Calculated properties

Task: estimate the DD-PBE0 on HSE06 geometries result for Co at the Ti position in rutile titanium(IV) oxide (space group P4_2/mnm) (charge -1, spin 2, about D2h symmetry, nucleus: Co with 6 O at 1.97 to 2.01 Å, part of the defect and with the most spin) (remark: transition-metal guests' couplings missed their lab check; the ground state is unsure; the orbital term is left out, and may be large).
Answer: ⁵⁹Co Fermi contact coupling constant -151 MHz and axial hyperfine interaction constant b for Co-59 (A∥ = a + 2b) 45.3 MHz

Q: What does DD-PBE0 on HSE06 geometries give for a complex of a substitutional In impurity and Co in an interstitial position in Si (elemental silicon) (charge 0, spin 1, about C3v symmetry, nucleus: Co with 9 Si at 2.46 to 2.80 Å and 1 In at 2.57 Å, part of the defect and with the most spin) (remark: transition-metal guests' couplings missed their lab check; the orbital term is left out, and may be large)?
A: The ⁵⁹Co Fermi contact coupling constant is -115 MHz and the axial hyperfine interaction constant b for Co-59 (A∥ = a + 2b) is 12.6 MHz.

Q: What does PBEsol on HSE06 geometries give for Co on Hf's site in HfZrO4 (space group Pc) (polar orthorhombic phase, Hf and Zr in alternate (001) planes, charge -3, spin 1, about C1 symmetry, nucleus: Co with 3 O at 2.02 to 2.09 Å, part of the defect and with the most spin) (remark: transition-metal guests' couplings missed their lab check; the orbital term is left out, and may be large)?
A: The ⁵⁹Co Fermi contact coupling constant is -184 MHz and the axial hyperfine interaction constant b for Co-59 (A∥ = a + 2b) is 25.7 MHz.